DFT results

We ran r2SCAN+rVV10 on an adsorbed Ta monomer on Cu(100) stretched biaxially by 3% (remark: functionals disagree on its spin) and found that its adatom–Cu bond length (shortest) at the lowest-barrier diffusion transition state is 2.31 angstrom, its height h at the TS of the most favorable hop, above the top atom of the clean surface is 1.42 angstrom, its Bader charge at the saddle point for the most favorable hop is 0.73 e and its magnitude of the adatom's Hirshfeld spin moment at the transition state of the lowest-barrier hop is 1.52 μB.

When a lone Cu adatom on a coherently strained 2 ML Cu overlayer on W(110) is calculated with r2SCAN+rVV10 (remark: the adatom is partly embedded, or the surface buckles under it; the added element's arrangement is assumed), the shortest distance to an Cu atom at the most stable adsorption site is 2.35 angstrom, the height h at the preferred adsorption site, above the top atom of the clean surface is -0.05 angstrom, the net atomic charge from Bader analysis at the most stable site is -0.06 e and the adatom local spin magnetic moment, magnitude, by Hirshfeld analysis at the energetically most favourable site is 0.00 μB.